Calculated properties

[r2SCAN+D3(BJ)] monoclinic ZrTiV₂S₈ (space group C2/m, No. 12) (remark: doubtful: the cell and its end members may not have kept one structure): mixing energy relative to TiVS₄ and ZrVS₄ in the P2/m structure = 8.139 meV/atom